[r²SCANh] orthorhombic BaCdS2 (space group Pnma): total magnetic moment per atom = 0.00 μB/atom
[r²SCAN+U] trigonal Ba2MnF6 (space group P-3m1): ρ = 5.43 g/cm^3, decomposition energy (negative if stable) = 12 meV per atom
[derived from VASP (r²SCAN) and from the RPA on formation and cohesion (on r²SCAN's orbitals)] quadruple perovskite NaCu3Ru4O12: RPA correction to the DFT formation energy = 0.14 eV atom⁻¹
[r²SCAN+rVV10] monoclinic Rb2ZrTe3 (space group P2_1/c): ΔE_f = -1.22 eV atom⁻¹
[DFT (r2SCAN)] tetragonal HfZr4N5 (space group I4/m): ρ = 8.51 g/cm^3, decomposition energy (negative if stable) = 30 meV per atom, E_coh = 7.24 eV atom⁻¹, D(E_F) = 0.32 per eV per atom
[hybrid DFT (HSE06)] orthorhombic Ba2La2MgTiO8 (space group Cmmm): ΔE_f = -3.17 eV atom⁻¹
[DFT (r2SCAN)] tetragonal Ni2B (space group I4/mcm): ΔE_f = -0.29 eV atom⁻¹; vs lab value: formation enthalpy -63.8 kJ/mol (tetragonal, 298 K)
[DFT (r2SCAN)] orthorhombic K2PdAs2 (space group Cmcm): ρ = 3.94 g/cm^3, decomposition energy (negative if stable) = -75 meV per atom, E_coh = 2.94 eV atom⁻¹
[r²SCAN+U+rVV10] triclinic Fe19Si12O48 (space group P-1): shear modulus G = 66 GPa, Young's modulus E = 171 GPa
[derived from our DFT code (r²SCAN) and from diffusion Monte Carlo on cohesion (with LDA's fixed nodes)] orthorhombic MgZr2O5 (space group Cmcm): volumetric cohesive energy E_coh/V calculated with diffusion QMC = 0.515 eV/Å³
[DFT (r2SCAN)] tetragonal YCo2Si2 (space group I4/mmm): total magnetic moment per atom = 0.00 μB/atom
[hybrid DFT (HSE06)] cubic K2LiGaF6 (space group Fm-3m): calculated E_g^dir = 9.03 eV, calculated band-gap energy (incl. SOC) = 9.02 eV
[r²SCAN+U] bridgmanite (MgSiO3), (001)-oriented surface: surface energy per unit area = 1.09 J/m²
[hybrid DFT (HSE06)] rhombohedral NaBO2 (space group R-3c): calculated bandgap = 6.07 eV
[the RPA on formation and cohesion (on r²SCAN's orbitals)] hexagonal Ti3SiC2 (space group P6_3/mmc): RPA cohesive energy = 6.27 eV atom⁻¹
[DFT (r2SCAN)] cubic PtSnTe (space group P2_13): ΔE_f = -0.55 eV atom⁻¹